DFT results

Calculations on C₅H₁₃Cl₃N₂Mn (P2₁) with HSE06+D3 yield an average nearest-neighbor distance at the 5-coordinate Mn site of 2.364 Å.